Task: estimate the LAK on r2SCAN geometries result for an O atom (neighbours Ga at 1.84 Å (which has 3 O), Zn at 1.99 Å (4 O), In at 2.06 Å (6 O); 3.07 Å from the defect) at an O vacancy holding one H (charge 0; as H on metal; the missing O was bonded to 1 Ga and 2 Zn; nearest metals Ga at 1.8 Å, Zn at 1.9 Å, Zn at 2.1 Å, Zn at 2.8 Å and Zn at 3.8 Å) in low-density amorphous InGaZnO4 (5.24 g/cm³) (remark: a learned potential made the glass; it may ionize in a larger cell; this form is never the stable one in HSE06).
Answer: atomic s spin population ρ_s in the PAW sphere 0.007 electrons and on-site p spin magnetisation within the PAW radius 0.098 electrons

Task: estimate the LAK on r2SCAN geometries result for an In atom (neighbours O at 2.15, 2.17, 2.20 and 2.23 Å; nearest metal Zn at 3.13 Å; 2.0 Å from the defect) with the most spin in its sphere at an O vacancy holding one H (charge 0; as H on metal; the missing O was bonded to 2 In and 2 Zn; nearest metals Zn at 1.9 Å, In at 2.0 Å, Zn at 2.0 Å, In at 2.5 Å and In at 3.5 Å) in In-Ga-Zn oxide (amorphous, 2:1:3 metal atomic ratio) (remark: a learned potential made the glass; it may ionize in a larger cell; this form is never the stable one in HSE06).
Answer: atomic s spin population ρ_s in the PAW sphere 0.173 electrons, on-site p spin magnetisation within the PAW radius 0.071 electrons and n_d↑ − n_d↓ in the atom's PAW sphere 0.000 electrons

Task: estimate the r²SCAN result for a Ga atom (neighbours O at 1.86, 1.89, 2.01 and 2.07 Å; nearest metal Zn at 2.84 Å; 1.97 Å from the defect) with the most spin in its sphere at an O vacancy (charge +1; the missing O was bonded to 1 Ga and 3 Zn; nearest metals Ga at 2.0 Å, Zn at 2.1 Å, Zn at 2.3 Å, Zn at 2.4 Å and Zn at 3.5 Å) in amorphous gallium zinc oxide with an atomic Ga:Zn ratio of 1:2 (remark: a learned potential made the glass; this form is never the stable one in HSE06).
Answer: atomic s spin population ρ_s in the PAW sphere 0.078 electrons, on-site p spin magnetisation within the PAW radius 0.067 electrons and n_d↑ − n_d↓ in the atom's PAW sphere 0.005 electrons

Q: What does HSE06 on r2SCAN geometries give for a Zn atom (neighbours O at 1.90, 1.93, 1.99 and 2.00 Å; nearest metal Zn at 2.74 Å; 4.1 Å from the defect) at an O vacancy holding one H (charge 0; as H on metal; the missing O was bonded to 1 Ga and 3 Zn; nearest metals Ga at 1.7 Å, Zn at 2.0 Å, Zn at 2.0 Å, Zn at 2.2 Å and Zn at 3.1 Å) in amorphous Ga-Zn oxide (Ga:Zn = 1:5) (remark: a learned potential made the glass; this form is never the stable one in HSE06)?
A: The atomic s spin population ρ_s in the PAW sphere is 0.002 electrons, the on-site p spin magnetisation within the PAW radius is 0.002 electrons and the n_d↑ − n_d↓ in the atom's PAW sphere is 0.001 electrons.

Task: estimate the LAK on r2SCAN geometries result for a Zn atom (neighbours O at 1.92, 2.00 and 2.07 Å; nearest metal Ga at 2.89 Å; 1.8 Å from the defect) with the most spin in its sphere at an O vacancy (charge +1; the missing O was bonded to 1 In, 1 Ga and 2 Zn; nearest metals Zn at 1.8 Å, Zn at 1.9 Å, Ga at 2.3 Å, In at 2.5 Å and Zn at 2.8 Å) in In-Ga-Zn oxide (amorphous, 1:3:6 metal atomic ratio) (remark: a learned potential made the glass; this form is never the stable one in HSE06).
Answer: atomic s spin population ρ_s in the PAW sphere 0.065 electrons, on-site p spin magnetisation within the PAW radius 0.053 electrons and n_d↑ − n_d↓ in the atom's PAW sphere -0.001 electrons

Task: estimate the LAK on r2SCAN geometries result for a Zn atom (neighbours O at 1.96, 1.96, 1.99 and 2.07 Å; nearest metal Ga at 3.00 Å; 4.67 Å from the defect) at an O vacancy (charge +1; the missing O was bonded to 1 In and 2 Ga; nearest metals Ga at 1.8 Å, Ga at 2.3 Å, In at 3.3 Å, In at 3.3 Å and Ga at 3.5 Å) in In-Ga-Zn oxide (amorphous, 1:2:1 metal atomic ratio) (remark: a learned potential made the glass; this form is never the stable one in HSE06).
Answer: atomic s spin population ρ_s in the PAW sphere 0.005 electrons, on-site p spin magnetisation within the PAW radius 0.003 electrons and n_d↑ − n_d↓ in the atom's PAW sphere 0.001 electrons

Task: estimate the HSE06 on r2SCAN geometries result for an H atom (neighbours In at 1.77 Å (which has 4 O), In at 1.91 Å (5 O); nearest O at 2.34 and 2.67 Å) at an O vacancy holding one H (charge 0; as H on metal; the missing O was bonded to 3 In and 1 Ga; nearest metals In at 1.6 Å, Ga at 2.2 Å, In at 2.3 Å, In at 3.3 Å and Ga at 3.6 Å) in amorphous indium gallium oxide with an atomic In:Ga ratio of 1:1 (remark: a learned potential made the glass; this form is never the stable one in HSE06).
Answer: atomic s spin population ρ_s in the PAW sphere 0.003 electrons

Q: What does r²SCAN give for a Ga atom (neighbours O at 1.81, 1.86, 1.86 and 1.90 Å; H at 2.18 Å; nearest metal Ga at 2.93 Å; 2.18 Å from the defect) at interstitial H (charge 0; as H on metal; nearest metals Ga at 2.2 Å, In at 2.8 Å, Ga at 2.8 Å, Ga at 3.0 Å and Ga at 3.1 Å) in amorphous indium gallium oxide with an atomic In:Ga ratio of 1:5 (remark: a learned potential made the glass; the structure isn't a minimum in HSE06; this form is never the stable one in HSE06)?
A: The atomic s spin population ρ_s in the PAW sphere is -0.007 electrons, the on-site p spin magnetisation within the PAW radius is -0.003 electrons and the n_d↑ − n_d↓ in the atom's PAW sphere is 0.012 electrons.